Calculated properties

We ran DFT (PBE) on HfSiO4 (I41/a) (on the lattice of HfGeO4) and found that its mean distance to the nearest neighbour is 1.779 Å and its mean distance from the Si site to its 4 nearest neighbours is 1.694 Å.